- aqueous-phase scission of the gallium–oxygen bond in Ga(OH)2(H2O)-OGa(OH)2(H2O) (a molecular model for Ga2O3) by HBr, route starting with metal binding of the new group, in 1 M pre-associated etchant with 3 extra explicit solvent waters: ωB97M-V/SMD//B3LYP-D4 (remark: this method missed its lab check; the metal has fewer neighbors than in many solids, so may react far more easily than its film; the metal may hold too few waters; ωB97M-V's barriers on metals are below measured ones; forms with a further bridge, which can be much lower, were left out) activation free energy at 25 °C (largest rise from the reactants or any earlier minimum) 34.2 kJ mol⁻¹, log10 of the Eyring rate constant per bond (s⁻¹) at 25 °C and 1 M preassociated etchant 6.8
- the aqueous cleavage of the Si-Si bond of SiH2(OH)-SiH(SiH3)2 (a cluster model of silicon) by OH⁻, 3 further explicit waters, etchant at 1 mol/L, direct path with no adduct: ωB97M-V/SMD//B3LYP-D4 (remark: this method missed its lab check) activation free energy at 25 °C (largest rise from the reactants or any earlier minimum) 71.0 kJ mol⁻¹, log10 k (Eyring, per bond, k in s⁻¹, 25 °C, 1 M etchant) 0.4, common logarithm of the per-bond second-order rate constant k_2 in L mol⁻¹ s⁻¹ (Eyring theory, 25 °C, infinite dilution) 3.2
- aqueous-phase scission of the gallium–nitrogen bond in Ga(OH)2(H2O)-NHGa(OH)2(H2O) (a molecular model for GaN) by H3PO4, 3 extra explicit H2O, [etchant] = 1 M, incoming ligand coordinates to the metal first: ωB97M-V/C-PCM//B3LYP-D4 (remark: this method missed its lab check; the metal has fewer neighbors than in many solids, so may react far more easily than its film; the metal may hold too few waters; ωB97M-V's barriers on metals are below measured ones; forms with a further bridge, which can be much lower, were left out) activation free energy at 25 °C (largest rise from the reactants or any earlier minimum) 75.9 kJ mol⁻¹, log10 k (Eyring, per bond, k in s⁻¹, 25 °C, 1 M etchant) -0.5
- aqueous cleavage of the Si-O bond of Si(CH3)-O at a corner of the cage Si4O6, whose other corners bear H (a cluster model of a low-k organosilicate) by HF, 1 M etchant, 3 more waters treated explicitly, associative channel: ωB97M-V/C-PCM//B3LYP-D4 (remark: this method missed its lab check) activation free energy at 25 °C (largest rise from the reactants or any earlier minimum) 66.6 kJ mol⁻¹, log10 k (Eyring, per bond, k in s⁻¹, 25 °C, 1 M etchant) 1.1
- aqueous cleavage of the Si-O bond of Si(OH)3-OH by OH⁻, 1 M etchant, 3 more waters treated explicitly, associative channel: PBE0-D3(BJ)/SMD//B3LYP-D4 (remark: this method missed its lab check) activation free energy at 25 °C (largest rise from the reactants or any earlier minimum) 54.1 kJ mol⁻¹, log10 k (Eyring, per bond, k in s⁻¹, 25 °C, 1 M etchant) 3.3
- the aqueous oxidation of the Si-Si bond of Si(OSiH3)3-SiH3 (a cluster model of silicon under its native oxide) by peracetic acid, 3 further explicit waters, etchant at 1 mol/L, multistep oxidation: ωB97M-V/SMD//B3LYP-D4 (remark: this method missed its lab check) activation free energy at 25 °C (largest rise from the reactants or any earlier minimum) 85.5 kJ mol⁻¹, log10 k (Eyring, per bond, k in s⁻¹, 25 °C, 1 M etchant) -2.2, common logarithm of the per-bond second-order rate constant k_2 in L mol⁻¹ s⁻¹ (Eyring theory, 25 °C, infinite dilution) -2.2
- aqueous-phase scission of the silicon–oxygen bond in Si(OSiH3)2F-OSiH3 (a molecular model for SiO2) by HF, explicit solvation by 3 further H2O, 1 mol dm⁻³ etchant, associative mechanism as an alternative to the lowest route found: ωB97M-V/C-PCM//B3LYP-D4 (remark: this method missed its lab check) activation free energy at 25 °C (largest rise from the reactants or any earlier minimum) 52.9 kJ mol⁻¹
- the aqueous cleavage of the Ge-O bond of GeH2(SiH3)-OH (a cluster model of SiGe) by HF, 3 further explicit waters, etchant at 1 mol/L, associative path: ωB97M-V/C-PCM//B3LYP-D4 (remark: this method missed its lab check) activation free energy at 25 °C (largest rise from the reactants or any earlier minimum) 70.0 kJ mol⁻¹, log10 k (Eyring, per bond, k in s⁻¹, 25 °C, 1 M etchant) 0.5
- aqueous-phase scission of the silicon–germanium bond in SiH(GeH3)2-GeH3 (a molecular model for SiGe) by HF, 1 M etchant, 3 more waters treated explicitly, associative channel: LC-ωPBE-D3(BJ)/SMD//B3LYP-D4 (remark: this method missed its lab check; ωB97M-V's barriers for Ge and SiGe are far above those from measured etch rates) activation free energy at 25 °C (largest rise from the reactants or any earlier minimum) 122.6 kJ mol⁻¹, log10 k (Eyring, per bond, k in s⁻¹, 25 °C, 1 M etchant) -8.7
- silicon oxidation by aqueous H2O2 in the cluster approximation (Si-Si bond of SiH(OH)2-SiH3), microsolvated by 3 additional H2O, etchant at 1 M, multistep oxidative route, not the lowest identified: PBE0-D3(BJ)/SMD//B3LYP-D4 (remark: this method missed its lab check) activation free energy at 25 °C (largest rise from the reactants or any earlier minimum) 81.4 kJ mol⁻¹
- hydrolytic Si–N scission by the acid H3O⁺(aq) in a Si(NH2)3-NH2 cluster representing silicon nitride, 1 M etchant, 3 more waters treated explicitly, associative channel: ωB97M-V/C-PCM//B3LYP-D4 (remark: this method missed its lab check; ωB97M-V's Si-N barriers are far below those from measured etch rates) activation free energy at 25 °C (largest rise from the reactants or any earlier minimum) 35.1 kJ mol⁻¹, log10 k (Eyring, per bond, k in s⁻¹, 25 °C, 1 M etchant) 6.6
- aq. H2O2 oxidation of Ge(SiH3)F2-SiH3 (Ge-Si bond, SiGe cluster model), 1 M etchant, +3 explicit H2O, multi-step oxidation: PBE0-D3(BJ)/SMD//B3LYP-D4 (remark: this method missed its lab check; ωB97M-V's barriers for Ge and SiGe are far above those from measured etch rates) activation free energy at 25 °C (largest rise from the reactants or any earlier minimum) 72.1 kJ mol⁻¹, log10 k (Eyring, per bond, k in s⁻¹, 25 °C, 1 M etchant) 0.2